Q: What does r2SCAN give for orthorhombic ZrSc in Pmma (m/n superlattice, m = 1, n = 1)?
A: The mean interatomic distance between scandium and its 12 nearest neighbouring atoms is 3.230 angstrom.

Q: What does r2SCAN give for monoclinic YSc3Hf4Ag4 in Cm?
A: The mean interatomic distance between scandium and its 12 nearest neighbouring atoms is 3.119 angstrom and the mean interatomic distance between yttrium and its 12 nearest neighbouring atoms is 3.150 angstrom.